DFT results

| Crystal | Symmetry | Functional | Result |
|---|---|---|---|
| tetragonal SrPbSe2 | P4/mmm, #123 | r²SCAN shifted to the HSE06 gap + spin-orbit coupling | RI (long-wavelength limit) 3.49; optical dielectric constant 12.2; optical constant n at 589 nm 3.91; long-wavelength birefringence 0.110; Δn at 589 nm 0.148; photon energy hν at the 1 per micron onset of direct absorption 0.64 eV |
| orthorhombic PdCrO4 | Cmcm, #63 | r2SCAN | b-axis hole mass mh,b 1.3 m_e; hole effective mass along [100] 2.3 m_e; mh* along c 8.1 m_e |
| monoclinic Sr3Co2IrO9 | C2, #5 | r²SCAN+U | volume 12 Å³/atom |
| trigonal Mo3RuBe8 | P3m1, #156 | r2SCAN | N(EF) 0.30 per eV per atom |
| K4Na2Fe(HF2)3F6 | P2 | r²SCAN+U | shortest H–F distance 1.12 Å; shortest Fe–F distance 1.93 Å; shortest Na–F distance 2.21 Å; shortest K–F distance 2.74 Å |
| monoclinic AgTiVO5 | C2/c, #15 | r2SCAN | Vzz(V) 1.29 ×10²¹ V/m²; asymmetry parameter η of the V EFG tensor 0.20; absolute value of the nuclear quadrupole coupling constant of vanadium 1.62 MHz; maximum vanadium nuclear quadrupole resonance (NQR) frequency 0.345 MHz |
| orthorhombic MnAuGa | Immm, #71 | r2SCAN | size of the spin moment per manganese atom with spin-orbit interaction included 4.15 μB |
| monoclinic Sr3Pa2PuAs6 | C2/m, #12 | r²SCAN+rVV10 | mean Sr Bader volume 19.7 Å3; mean Pa Bader volume 21.9 Å3; mean Pu Bader volume 22.4 Å3; mean As Bader volume 34.7 Å3 |